{"compound": "ordered TlO3Br0.5Cl0.5", "space_group": "#160", "method": "rVV10", "remark": "doubtful: it includes the strain energy of another functional's geometry", "mixing energy relative to TlO3Cl and TlO3Br in the R3m structure [meV atom⁻¹]": 5.250}